Task: estimate the HSE06 hybrid DFT result for a (101̄0) slab of MnCoGe in #194 (10.4 Å thick film).
Answer: calculated Eg 0.00 eV